Computed values

crystal; space group; system; method; remark; result
Au3In4Bi3; P3m1; -; r2SCAN meta-GGA; -; density of electronic states g(E) within roughly 0.4 eV on either side of the Fermi level 0.393 states/eV per atom
PbSnPo2; R-3m; (11-20)-oriented surface, 9.2 Å thick; HISS; doubtful: it includes the strain energy of another functional's geometry; specific surface energy 0.2 J/m2
LaMnSbO6; P312; (11-20)-oriented surface, 10.2 Å thick; vdW-DF-cx; -; ionization energy 5.5 eV
Sr2In; P31m; neutral indium vacancy (9-fold site), 27-atom supercell, Sr-rich conditions; HSE06 hybrid DFT; doubtful: it includes the strain energy of another functional's geometry; E_form 0.1 eV
TaP; I41md; Mn substituting for Ta, 1 in 18; GGA-PBEsol; doubtful: the moment doesn't fit the electron count, so bands are partly filled on this k-mesh; "cell spin magnetic moment 1.32 Bohr magnetons; largest atomic spin magnetic moment 1.345 Bohr magnetons"
GeSi15; Pmm2; neutral silicon vacancy (site 3 of 11), 32 atoms per supercell; HSE06 hybrid DFT; -; theoretical highest occupied to lowest unoccupied eigenvalue gap 0.000 eV
Na2AcYS4; P2/m; neutral actinium vacancy, 32 atoms per supercell; r2SCAN meta-GGA; -; "cell spin magnetic moment 3 Bohr magnetons; largest atomic spin magnetic moment 0.425 Bohr magnetons"
stannite-type Cu2HgGeS4; -; rhenium dopant on a copper site, site fraction 1/8; GGA-PBEsol; doubtful: the moment doesn't fit the electron count, so bands are partly filled on this k-mesh; "cell spin magnetic moment 0.659 Bohr magnetons; largest atomic spin magnetic moment 0.199 Bohr magnetons"